Task: estimate the r2SCAN+rVV10 result for the hcp Ru(0001) / one sheet of h-BN / hcp Ru(0001) junction (stacking order bottom→top, 13:16:13 surface-cell matching, strains up to 1.4%, each layer's close-packed direction rotated by 14°, then 14°, relative to the one beneath, sheet aligned by its zigzag rows) (remark: the same calculation in r2SCAN missed its lab check; an idealized interface; a layer is distorted or partly rebuilt).
Answer: work of adhesion (between the lower Ru and the h-BN) 1.02 J/m²

Q: What does r2SCAN+rVV10//rev-vdW-DF2 give for HCOO adsorbed on Ru(10-15) precovered with 1.8 (Cp) per nm² (1.69 nm² cell) (remark: the same calculation in rev-vdW-DF2 missed its lab check on clean surfaces; the clean surface's cell may differ in width)?
A: The adsorption energy penalty vs. the clean surface (positive = weaker binding) is -0.16 eV.

Task: estimate the HSE06 result for Ge on Si's site next to interstitial H in α-quartz SiO2 [P3221] (in its lowest form at each charge) (remark: not checked against measurements).
Answer: trace of the relaxation volume tensor for q = +1, EF at the VBM 0.3 Å^3, relaxation volume in charge state +1 with the Fermi level at the conduction band minimum 17.1 Å^3, strain derivative of the defect formation energy, dE_f/dε, for biaxial tension in the (001) plane, q = +1, EF at the VBM 2 meV/%, lowest slope of formation energy vs. tensile strain among defect orientations, uniaxial stress along [100], charge +1, Fermi level at the valence band maximum -15 meV/% and upper limit over orientations of the formation energy vs. tensile strain slope, uniaxial stress along [100], charge +1, Fermi energy at the valence band edge 9 meV/%

Q: What does HSE06 give for Au migration by the interstitial mechanism in zinc-blende InP [F-43m] (path: the lowest for long-range travel, charge +1) (remark: a rival form or path lies close; the same calculation in r2SCAN missed its lab check)?
A: The migration volume (positive if pressure raises the barrier) is -2.4 Å^3, the dE_m/dε for in-plane biaxial strain, (001) plane (ε > 0 in tension, min. over orientations) is 5 meV/%, the strain derivative of the migration barrier for biaxial strain in the (001) plane (tensile positive), maximum over orientations is 12 meV/%, the min. dE_m/dε over orientations (uniaxial stress ∥ [110], tensile ε > 0) is -17 meV/% and the upper limit over orientations of the slope of hopping barrier versus tensile strain, uniaxial loading along [110] is 22 meV/%.

Q: What does r2SCAN give for a complex of the H interstitial and Hf-site Ti in monoclinic HfO₂ [P2₁/c] (spin state with total moment 1 μB for defect charge 0 and 0 μB for defect charge -1, metastable form of the defect at charge 0) (remark: one charge is never the lowest (negative U); one vibration describes it poorly; from an extrapolated curve; such values missed their lab check)?
A: The Huang–Rhys factor on the q = -1 potential energy surface, starting from the q = 0 structure is 42.

Q: What does PBEsol on rescaled r2SCAN geometries give for an added boron atom in amorphous TaN (in one cell, at the highest saddle of the easiest endless path, with nearby atoms N 2.03, Ta 2.08, Ta 2.13, Ta 2.26, Ta 2.27, Ta 2.28, Ta 2.53 Å away, without zero-point energy) (remark: not checked against measurements; for H in metallic glasses such barriers are mostly above the measured ones; a learned potential made the glass)?
A: The permeation activation energy per atom, from α-rhombohedral B is 2.91 eV.

Task: estimate the HSE06 on r2SCAN geometries result for an In atom (neighbours O at 2.10, 2.10, 2.20, 2.21, 2.26 and 2.34 Å; nearest metal Ga at 3.08 Å; 4.64 Å from the defect) at an O vacancy holding one H (charge 0; as H on metal; the missing O was bonded to 1 In and 2 Ga; nearest metals Ga at 1.7 Å, In at 2.1 Å, Ga at 2.4 Å, In at 3.0 Å and Ga at 3.6 Å) in a-InGaO (In:Ga = 1:2) (remark: a learned potential made the glass; it may ionize in a larger cell; this form is never the stable one in HSE06).
Answer: s-projected atomic spin population (PAW sphere) 0.003 electrons, p-electron spin moment of the atom within its PAW sphere 0.002 electrons and d-orbital spin population in the atom's PAW sphere 0.001 electrons

Q: What does r2SCAN on HSE06 geometries give for a complex of Zr-site Ti and Zr-site La in baddeleyite (O₂Zr) (charge -2, spin 1/2, about C1 symmetry, nucleus: Zr with 7 O at 2.05 to 2.32 Å, 3.55 Å from the atom with the most spin) (remark: hardly checked against measurements for such a metal; the isotropic part lacks core polarization; in a test radical the isotropic part was over 25% off the all-electron value)?
A: The b(⁹¹Zr) (axial hf coupling, A∥ = a + 2b) is -0.28 MHz.

Q: What does transition-state theory on r2SCAN+rVV10 give for the reaction O-H* + SiH3(NiPr2) → O-SiH3* + HNiPr2 (first ligand exchange) on TiN(111) with a complete O layer at the next N layer's sites and H on 1/3 of the O (periodic surface cell, 0.93 nm²) (remark: this method missed its lab check on barriers)?
A: The lg(k/s⁻¹), adsorbed state → TS, at 100 °C is 6.5, the lg(k/s⁻¹), adsorbed state → TS, at 200 °C is 7.8, the lg(k/s⁻¹), adsorbed state → TS, at 300 °C is 8.6 and the lg(k/s⁻¹), adsorbed state → TS, at 400 °C is 9.2.

Task: estimate the HSE06 result for trivalent Si center back-bonded to two Si atoms and one O atom near the Si(001)/HfSiO₄ interface (0.7 Å into the Si from interface 1, the upper (001) face of Si against HfSiO4, total charge 0, reaction: Si-H + HCl → Si-Cl + H2) (remark: one path at one site in one model; the products have a lower arrangement; not checked against measurements).
Answer: activation energy for the reverse reaction, Ea,r 1.48 eV and energy of the final state relative to the initial state -0.75 eV

Q: What does RPBE give for Mg diffusion in the Cu bulk (remark: the same calculation in r2SCAN missed its lab check)?
A: The overall diffusion activation energy (migration plus any defect formation) is 1.55 eV.

Q: What does r2SCAN+rVV10 give for a bilayer of H-WSeTe (Se-W-Te from the bottom) on H-WSeTe (Te-W-Se from the bottom) in AbA CbC stacking (stacking notation starts at the bottom, capitals mark anions) (remark: not checked against measurements)?
A: The stacking energy relative to AbA BaB is 14.62 meV per unit cell, the interlayer distance between facing atomic planes is 3.243 angstrom, the rigid-layer shear mode frequency is 11.5 cm-1 and the rigid-layer breathing mode frequency is 22.2 cm-1.